GaAlSeS2 [Cc, #9] was studied in DFT (r2SCAN), where its net magnetization equals 0.0 Bohr magnetons per atom.
CoGa2Al6 [P-62m, #189] was studied in DFT (r2SCAN), where its volume equals 16 Å³ per atom.
The (100) surface plane of Γ-Fe4Zn9 was studied in DFT (r2SCAN), where its surface energy σ equals 1.5 J m-2.
Within hybrid DFT (HSE06), InGa2N3 [Cmc21] is found to have a hole density-of-states effective mass (HSE06) of 1.97 mₑ, a hole Fermi surface complexity factor (HSE06) of 1.7, a smallest eigenvalue of the HSE06 hole effective mass tensor of 1.31 mₑ, a largest principal hole effective mass (HSE06) of 1.56 mₑ, a minimum vertical separation between the two highest valence bands near the VBM (HSE06) of 0.01 eV and an assured p-type complexity factor at the HSE06 level of 1.7.
Within DFT (r2SCAN), Ti5O2 [C2/m, #12] (spin-orbit: if heavy) is found to have a phonon-limited resistivity along the most conductive direction at 300 K of 35.45 micro-ohm cm, a maximum-to-minimum directional resistivity ratio of 3.86, a phonon contribution to the resistivity at 77 K from Ziman's formula with the r2SCAN functional and any spin-orbit coupling (SOC) correction of 5.31 micro-ohm cm, a r2SCAN phonon-limited temperature coefficient of resistivity α at 300 K with any correction for spin-orbit coupling of 0.410 % per K, a Drude relaxation time at 300 K (r2SCAN, with any spin-orbit correction) of 12.7 fs and a plasma energy ħω_p calculated with r2SCAN, including any SOC shift of 2.47 eV.
The (111) surface plane of chalcopyrite copper indium sulfide was studied in DFT (r2SCAN) (remark: may be polar), where its surface energy σ equals 0.6 J m-2.
Zr2AsTe2 [R-3m] was studied in r²SCAN+D4, where its incompressibility equals 39 GPa.
Within r²SCAN+rVV10, the (100) surface of Na2HgS2 [P21/c] is found to have a surface energy σ of 0.3 J m-2.
Na2Pd6B [Fm-3m] was studied in r²SCAN, with independent particles, where its 365 nm k value of the film equals 2.31 and its index of refraction of the film at 365 nm equals 1.50.
Within r²SCAN+rVV10, CsTeSe3 [P21/c, #14] is found to have a calculated band gap of 0.9 eV.
Ba3ZrF10 [Cmcm, #63] (temperature: 50) was studied in DFT (r2SCAN), where its c-axis lattice thermal conductivity at 50 K from the Boltzmann transport equation with r2SCAN equals 4.29 W m⁻¹ K⁻¹.
ordered Mg0.5Hg0.5Te [I-42d, #122] was studied in r²SCAN+rVV10, where its mass density equals 5.86 g/cm³, its decomposition energy (negative if stable) equals 15 meV per atom and its atomization energy per atom equals 2.47 eV per atom.
Within r²SCANh, CaAl2S4 (calcium thioaluminate) [Fddd, #70] is found to have a formation energy per atom of -1.7 eV per atom.
Within rev-vdW-DF2, SrBiO2Cl [Cmcm, #63] is found to have a volume of 20 Å³ per atom.
Al4Se3S2 [C2/m, #12] was studied in r²SCAN+rVV10, where its shear modulus μ equals 40 GPa and its elastic modulus (E) equals 100 GPa.
Within DFT (r2SCAN), Zr2ZnAs [P4/nmm] is found to have a mass density of 6.16 g/cm³, a decomposition energy (negative if stable) of 509 meV per atom, an atomization energy per atom of 4.30 eV per atom and a N(E_F) of 0.83 per eV per atom.
Within DFT (r2SCAN), Y2Se2S [Immm, #71] is found to have an incompressibility of 49 GPa.
K4BeAs2 [R-3m, #166] was studied in PBEsol, with the gap widened to HSE06's, where its ε_∞ (scissor-corrected to the HSE06 gap) equals 4.2 and its static permittivity ε_s (HSE06-corrected band gap) equals 8.1.
Within r²SCAN+rVV10, La2NiSi [Amm2, #38] is found to have a volume of 24 Å³ per atom.
cobalt orthoborate kotoite was studied in DFT (r2SCAN), where its shear modulus μ equals 62 GPa and its elastic modulus (E) equals 165 GPa.
Within r²SCAN, for the best-conducting or the mean polarisation, NaZn2Al4 [Cmmm, #65] is found to have a ħω_p of the lowest plasmon (most conductive polarisation or polarisation average) of 13.23 eV.
TiNbB2 [Amm2, #38] was studied in DFT (PBEsol), where its logarithmically averaged phonon energy ħω_log equals 39.4 meV and its λ⟨ω²⟩ equals 684 meV².
SrCaTi2O6 [Pmc21, #26] was studied in Meep, on r²SCAN with the gap of HSE06, where its zone efficiency of a planar lens at 532 nm equals 43.9 %.
Within DFT (r2SCAN), Sc6TeO12 [R-3, #148] is found to have a mass density of 4.53 g/cm³, a decomposition energy (negative if stable) of -23 meV per atom and an atomization energy per atom of 6.52 eV per atom.
The (01-14) surface plane of PtTe5 [P-3m1, #164] was studied in DFT (r2SCAN) (remark: perhaps lowered by a distortion), where its surface energy σ equals 0.2 J m-2.
Within DFT (r2SCAN), Mg2CdZn2Se5 [C2] is found to have a net magnetization of 0.0 Bohr magnetons per atom.
Within DFT (r2SCAN), hexagonal Pd2Ge is found to have an incompressibility of 168 GPa.
Within hybrid DFT (HSE06), ScAsTe [Pnma, #62] is found to have a calculated band gap of 0.5 eV.
Tl2Mn3F8 [C2/m, #12] was studied in HSE06 with independent particles, where its Abbe value based on the HSE06 electronic structure equals 32.7, its ion-clamped IPA dielectric constant computed on HSE06 bands equals 2.57 and its α at 193 nm based on the HSE06 electronic structure equals 35.44 per μm.
Within Boltzmann equation in r²SCAN, orthorhombic potassium calcium fluoride [Pnma, #62] is found to have an average relative linewidth ⟨Γ/ω⟩ at 300 K from the r2SCAN phonon Boltzmann equation of 11.98 %.
BaZnCl4 [Pbcn, #60] was studied in DFT (r2SCAN), where its net magnetization equals 0.0 Bohr magnetons per atom.
Within an optimally tuned hybrid (PBE-based), SrNb2O4 [Pbcm, #57] is found to have a tuned short-range Fock exchange fraction α of 11.5 % and a quadratic spread of the Wannier function used to tune the functional of 5.37 Å².